diffusion of the Ti self-interstitial along the (113) twin boundary in C54 TiSi2, with a the shortest axis and c the longest by r2SCAN (remark: not checked against measurements) → segregation energy from the same defect in bulk TiSi2 (negative if bound) -3.15 eV